r²SCAN run on amorphous InGaZnO4, Zn atom (neighbours O at 1.92, 2.00 and 2.01 Å; H at 1.75 Å; nearest metal In at 2.96 Å; 1.75 Å from the defect) at interstitial H (charge -1; as H on metal; nearest metals Zn at 1.7 Å, In at 2.1 Å, Zn at 2.9 Å, Ga at 3.0 Å and In at 3.2 Å) (remark: not checked against measurements; a learned potential made the glass; usually not the lowest form at this charge; includes a lasting rearrangement of the glass; without the cell's charged background, about 0.2 eV higher per unit of positive charge; with the core hole its sign may differ) finished: initial-state chemical shift of the Zn 1s binding energy from its mean in the defect-free film = 0.58 eV, initial-state Zn 1s core-level binding energy shift relative to the same atom in the defect-free structure = 0.33 eV
r²SCAN run on amorphous InGaZnO_x (In/Ga/Zn molar ratio 1/1/2), Zn atom (bonded to 4 O; to 5 O without the defect; 2.39 Å from the defect) at an O vacancy holding one H (charge +1; as H on metal; the missing O was bonded to 1 In, 1 Ga and 2 Zn; nearest metals In at 2.0 Å, Zn at 2.3 Å, Zn at 2.4 Å, Ga at 2.7 Å and Zn at 3.5 Å) (remark: not checked against measurements; a learned potential made the glass; includes a lasting rearrangement of the glass; without the cell's charged background, about 0.2 eV higher per unit of positive charge; with the core hole its sign may differ) finished: initial-state chemical shift of the Zn 1s binding energy from its mean in the defect-free film = 0.11 eV, initial-state Zn 1s core-level binding energy shift relative to the same atom in the defect-free structure = -0.10 eV
r²SCAN run on amorphous In-Zn oxide (In:Zn = 1:5), Zn atom (bonded to 4 O; 2.45 Å from the defect) at interstitial H (charge -1; as a hydroxyl; nearest metals Zn at 2.4 Å, Zn at 2.5 Å, Zn at 2.5 Å, Zn at 2.6 Å and Zn at 2.7 Å) (remark: not checked against measurements; a learned potential made the glass; metals trap two of the electrons, and in HSE06 such forms are almost never as stable as charge +1; includes a lasting rearrangement of the glass; without the cell's charged background, about 0.2 eV higher per unit of positive charge; with the core hole its sign may differ) finished: initial-state chemical shift of the Zn 1s binding energy from its mean in the defect-free film = 0.02 eV, initial-state Zn 1s core-level binding energy shift relative to the same atom in the defect-free structure = 0.00 eV
r²SCAN run on amorphous In-Ga-Zn oxide (In:Ga:Zn = 1:1:4), Zn atom (bonded to 4 O; 1.97 Å from the defect) at an O vacancy (charge 0; the missing O was bonded to 1 In, 1 Ga and 1 Zn; nearest metals In at 1.9 Å, Zn at 2.0 Å, Ga at 2.0 Å, Zn at 3.2 Å and Zn at 3.3 Å) (remark: not checked against measurements; a learned potential made the glass; it may ionize in a larger cell; with the core hole its sign may differ) finished: initial-state chemical shift of the Zn 1s binding energy from its mean in the defect-free film = 0.35 eV, initial-state Zn 1s core-level binding energy shift relative to the same atom in the defect-free structure = 0.58 eV
r²SCAN run on amorphous In-Ga-Zn oxide (In:Ga:Zn = 1:3:6), Zn atom (bonded to 4 O; 3.58 Å from the defect) at interstitial H (charge -1; as H on metal; nearest metals Zn at 1.7 Å, In at 1.8 Å, In at 2.7 Å, Zn at 3.3 Å and In at 3.4 Å) (remark: not checked against measurements; a learned potential made the glass; usually not the lowest form at this charge; without the cell's charged background, about 0.2 eV higher per unit of positive charge; with the core hole its sign may differ) finished: initial-state chemical shift of the Zn 1s binding energy from its mean in the defect-free film = -0.36 eV, initial-state Zn 1s core-level binding energy shift relative to the same atom in the defect-free structure = -0.05 eV
r²SCAN run on amorphous Ga-Zn-O with Ga:Zn = 1:5, Zn atom (bonded to 4 O; 3.98 Å from the defect) at an O vacancy holding one H (charge +1; as H on metal; the missing O was bonded to 2 Ga and 1 Zn; nearest metals Ga at 1.7 Å, Zn at 1.8 Å, Ga at 3.0 Å, Zn at 3.5 Å and Zn at 3.5 Å) (remark: not checked against measurements; a learned potential made the glass; includes a lasting rearrangement of the glass; without the cell's charged background, about 0.2 eV higher per unit of positive charge; with the core hole its sign may differ) finished: initial-state chemical shift of the Zn 1s binding energy from its mean in the defect-free film = -0.57 eV, initial-state Zn 1s core-level binding energy shift relative to the same atom in the defect-free structure = -0.34 eV
r²SCAN run on amorphous InGaZnO_x (In/Ga/Zn molar ratio 3/1/1), Zn atom (bonded to 4 O; 1.84 Å from the defect) at an O vacancy (charge 0; the missing O was bonded to 2 In and 1 Zn; nearest metals In at 1.7 Å, Zn at 1.8 Å, In at 1.9 Å, In at 3.3 Å and Zn at 3.3 Å) (remark: not checked against measurements; a learned potential made the glass; it may ionize in a larger cell; includes a lasting rearrangement of the glass; with the core hole its sign may differ) finished: initial-state chemical shift of the Zn 1s binding energy from its mean in the defect-free film = 0.34 eV, initial-state Zn 1s core-level binding energy shift relative to the same atom in the defect-free structure = 0.17 eV
r²SCAN run on amorphous In-Zn-O with In:Zn = 1:3, Zn atom (bonded to 5 O; to 4 O without the defect; 3.64 Å from the defect) at an O vacancy holding one H (charge +1; as H on metal; the missing O was bonded to 2 In and 2 Zn; nearest metals Zn at 1.8 Å, In at 2.2 Å, In at 2.4 Å, Zn at 2.6 Å and Zn at 3.0 Å) (remark: not checked against measurements; a learned potential made the glass; without the cell's charged background, about 0.2 eV higher per unit of positive charge; with the core hole its sign may differ) finished: initial-state chemical shift of the Zn 1s binding energy from its mean in the defect-free film = -0.05 eV, initial-state Zn 1s core-level binding energy shift relative to the same atom in the defect-free structure = -0.07 eV